* a single Cu adatom on Ta(110) with Au in a quarter of its top layer: transition-state theory on RPBE with r2SCAN+rVV10's prefactor (remark: not checked against measurements; the added element's arrangement is assumed) k<sub>hop</sub> per path along the easiest direction (T = 25 °C) 3000 s⁻¹, k<sub>hop</sub> per path along the easiest direction (T = 100 °C) 180000 s⁻¹, k<sub>hop</sub> per path along the easiest direction (T = 250 °C) 2e+07 s⁻¹, k<sub>hop</sub> per path along the easiest direction (T = 400 °C) 2.7e+08 s⁻¹
* individual ruthenium adatom on a two-monolayer pseudomorphic nickel film on Cu(111): transition-state theory on RPBE with PBEsol's prefactor (remark: not checked against measurements; the added element's arrangement is assumed) k<sub>hop</sub> per path along the easiest direction (T = 25 °C) 5.6e+10 s⁻¹, k<sub>hop</sub> per path along the easiest direction (T = 100 °C) 1.2e+11 s⁻¹
* single Au atom adsorbed on clean TiN(100): transition-state theory on RPBE with r2SCAN+rVV10's prefactor (remark: the same calculation in r2SCAN+rVV10 missed its lab check on barriers; the program warned about an electronic state) k<sub>hop</sub> per path along the easiest direction (T = 25 °C) 8e+09 s⁻¹, k<sub>hop</sub> per path along the easiest direction (T = 100 °C) 1.8e+10 s⁻¹
* lone Ni adatom on the Ru(0001)-(1×1)-H surface with H at the fcc sites: transition-state theory on r2SCAN+rVV10 (remark: this method missed its lab check on barriers) k<sub>hop</sub> per path along the easiest direction (T = 25 °C) 550000 s⁻¹, k<sub>hop</sub> per path along the easiest direction (T = 100 °C) 1.2e+07 s⁻¹, k<sub>hop</sub> per path along the easiest direction (T = 250 °C) 4.3e+08 s⁻¹, k<sub>hop</sub> per path along the easiest direction (T = 400 °C) 3.1e+09 s⁻¹
* one F atom adsorbed on the bare (0001) surface of α-Al<sub>2</sub>O<sub>3</sub>: transition-state theory on HSE06//r2SCAN+rVV10 with r2SCAN+rVV10's prefactor (remark: the same calculation in r2SCAN+rVV10 missed its lab check on barriers) k<sub>hop</sub> per path along the easiest direction (T = 25 °C) 3.1e-22 s⁻¹, k<sub>hop</sub> per path along the easiest direction (T = 100 °C) 2.6e-15 s⁻¹, k<sub>hop</sub> per path along the easiest direction (T = 250 °C) 2e-07 s⁻¹, k<sub>hop</sub> per path along the easiest direction (T = 400 °C) 0.0049 s⁻¹
* H adatom on Rh(111): transition-state theory on PBEsol (remark: the same calculation in r2SCAN+rVV10 missed its lab check on barriers; only a scale, as the barrier is under 3 kT) k<sub>hop</sub> per path along the easiest direction (T = 250 °C) 9.9e+11 s⁻¹, k<sub>hop</sub> per path along the easiest direction (T = 400 °C) 1.8e+12 s⁻¹
* individual ruthenium atom adsorbed on the (110) surface of tungsten under an equibiaxial compressive strain of 3%: transition-state theory on PBEsol with r2SCAN+rVV10's prefactor (remark: not checked against measurements) k<sub>hop</sub> per path along the easiest direction (T = 25 °C) 0.0010 s⁻¹, k<sub>hop</sub> per path along the easiest direction (T = 100 °C) 1.2 s⁻¹, k<sub>hop</sub> per path along the easiest direction (T = 250 °C) 4000 s⁻¹, k<sub>hop</sub> per path along the easiest direction (T = 400 °C) 350000 s⁻¹
* single Cr adatom on one-layer MoS<sub>2</sub>: transition-state theory on rev-vdW-DF2 with r2SCAN+rVV10's prefactor (remark: the same calculation in r2SCAN+rVV10 missed its lab check on barriers) k<sub>hop</sub> per path along the easiest direction (T = 25 °C) 1.3e+08 s⁻¹, k<sub>hop</sub> per path along the easiest direction (T = 100 °C) 1e+09 s⁻¹, k<sub>hop</sub> per path along the easiest direction (T = 250 °C) 1.1e+10 s⁻¹, k<sub>hop</sub> per path along the easiest direction (T = 400 °C) 4.3e+10 s⁻¹
* single Co adatom on bare α-quartz SiO2(0001), closed by siloxane bridges: transition-state theory on PBEsol with r2SCAN+rVV10's prefactor (remark: the same calculation in r2SCAN+rVV10 missed its lab check on barriers) k<sub>hop</sub> per path along the easiest direction (T = 25 °C) 8.2e+10 s⁻¹
* a single Mo adatom on Mo(110) with W in a quarter of its top layer: transition-state theory on r2SCAN+rVV10 (remark: not checked against measurements; the added element's arrangement is assumed) k<sub>hop</sub> per path along the easiest direction (T = 25 °C) 13 s⁻¹, k<sub>hop</sub> per path along the easiest direction (T = 100 °C) 2300 s⁻¹, k<sub>hop</sub> per path along the easiest direction (T = 250 °C) 830000 s⁻¹, k<sub>hop</sub> per path along the easiest direction (T = 400 °C) 2.2e+07 s⁻¹
* Ni adatom on Co(0001): transition-state theory on RPBE (remark: the same calculation in r2SCAN+rVV10 missed its lab check on barriers; only a scale, as the barrier is under 3 kT) k<sub>hop</sub> per path along the easiest direction (T = 400 °C) 2.3e+11 s⁻¹
* a single Cu adatom on bare TiC(100): transition-state theory on RPBE with r2SCAN+rVV10's prefactor (remark: the same calculation in r2SCAN+rVV10 missed its lab check on barriers) k<sub>hop</sub> per path along the easiest direction (T = 25 °C) 5.9e+07 s⁻¹, k<sub>hop</sub> per path along the easiest direction (T = 100 °C) 3.8e+08 s⁻¹, k<sub>hop</sub> per path along the easiest direction (T = 250 °C) 3.1e+09 s⁻¹, k<sub>hop</sub> per path along the easiest direction (T = 400 °C) 1e+10 s⁻¹
* isolated Pt atom on H–Si(111) with one H bonded to every outermost Si atom: transition-state theory on HSE06//r2SCAN+rVV10 with r2SCAN+rVV10's prefactor (remark: the same calculation in r2SCAN+rVV10 missed its lab check on barriers; it lies within the top layers, so is no ordinary adatom) k<sub>hop</sub> per path along the easiest direction (T = 25 °C) 0.077 s⁻¹, k<sub>hop</sub> per path along the easiest direction (T = 100 °C) 37 s⁻¹, k<sub>hop</sub> per path along the easiest direction (T = 250 °C) 41000 s⁻¹, k<sub>hop</sub> per path along the easiest direction (T = 400 °C) 2e+06 s⁻¹
* W adatom on Ag(111): transition-state theory on RPBE with r2SCAN+rVV10's prefactor (remark: the same calculation in r2SCAN+rVV10 missed its lab check on barriers; only a scale, as the barrier is under 3 kT) k<sub>hop</sub> per path along the easiest direction (T = 25 °C) 3.8e+11 s⁻¹, k<sub>hop</sub> per path along the easiest direction (T = 100 °C) 4.7e+11 s⁻¹, k<sub>hop</sub> per path along the easiest direction (T = 250 °C) 5.9e+11 s⁻¹, k<sub>hop</sub> per path along the easiest direction (T = 400 °C) 6.7e+11 s⁻¹
* a single Ir adatom on Ir(111) under 1.5% of biaxial compression: transition-state theory on RPBE with r2SCAN+rVV10's prefactor (remark: not checked against measurements) k<sub>hop</sub> per path along the easiest direction (T = 25 °C) 7.6e+06 s⁻¹, k<sub>hop</sub> per path along the easiest direction (T = 100 °C) 9.2e+07 s⁻¹, k<sub>hop</sub> per path along the easiest direction (T = 250 °C) 1.6e+09 s⁻¹, k<sub>hop</sub> per path along the easiest direction (T = 400 °C) 7.6e+09 s⁻¹
* single Co adatom on monolayer h-BN: transition-state theory on PBEsol with r2SCAN+rVV10's prefactor (remark: the same calculation in r2SCAN+rVV10 missed its lab check on barriers) k<sub>hop</sub> per path along the easiest direction (T = 25 °C) 1.4e+08 s⁻¹, k<sub>hop</sub> per path along the easiest direction (T = 100 °C) 1.1e+09 s⁻¹, k<sub>hop</sub> per path along the easiest direction (T = 250 °C) 1.1e+10 s⁻¹, k<sub>hop</sub> per path along the easiest direction (T = 400 °C) 4.2e+10 s⁻¹
* Au/NiSi(010) (single adatom, clean surface, Pnma setting with b shortest): transition-state theory on RPBE with r2SCAN+rVV10's prefactor (remark: the same calculation in r2SCAN+rVV10 missed its lab check on barriers; the thin slab distorts; the surface is metastable, as it has a lower form; only a scale, as the barrier is under 3 kT) k<sub>hop</sub> per path along the easiest direction (T = 250 °C) 1.4e+11 s⁻¹, k<sub>hop</sub> per path along the easiest direction (T = 400 °C) 2.5e+11 s⁻¹
* lone Mg atom on otherwise adsorbate-free θ-TaN(0001) with Ta as the outermost layer: transition-state theory on r2SCAN+rVV10 with rev-vdW-DF2's prefactor (remark: this method missed its lab check on barriers; the slab's magnetism may be an artefact) k<sub>hop</sub> per path along the easiest direction (T = 25 °C) 8.5e+09 s⁻¹, k<sub>hop</sub> per path along the easiest direction (T = 100 °C) 2.8e+10 s⁻¹, k<sub>hop</sub> per path along the easiest direction (T = 250 °C) 1.1e+11 s⁻¹